Computed values

SiMe4 adsorbed on chlorinated monoclinic HfO2(-111), with 2.3 terminal Cl and 6.9 bridging Cl per nm², molecular adsorbate, areal density 0.76 nm⁻² by r2SCAN+rVV10 => shortest nonbonded H···Cl distance between adsorbate H and surface Cl 2.92 Å
SiMe4 adsorbed on Si(100)-(2×1), with one Cl on each dimer atom, molecular adsorbate, areal density 0.85 nm⁻² by r2SCAN+rVV10 => shortest nonbonded H···Cl distance between adsorbate H and surface Cl 2.94 Å